First-principles data

When Nb4FeS8 (space group F-43m) is calculated with PBEsol, the DOS near E_F (about ±0.4 eV) is 0.699 states/eV per atom, the spin polarization around the Fermi energy is -45.23 % and the highest spin moment of any atom is 3.199 μ_B.
We ran r2SCAN+D3(BJ) on TaMo2ReS8 (space group P2/m) and found that its DOS near E_F (about ±0.4 eV) is 0.561 states/eV per atom.
When MoNbAg2Al4 (space group Pmm2) (-0.8% biaxial strain in the (100) plane) is calculated with PBEsol, the longest Ag bond length in the first coordination shell is 2.912 angstrom and the out-of-plane strain normal to (100) is 1.012 %.
We ran r2SCAN on HfW2Si6 (space group C2/m) and found that its Hf-site bond length averaged over the 10 nearest neighbours is 2.748 angstrom.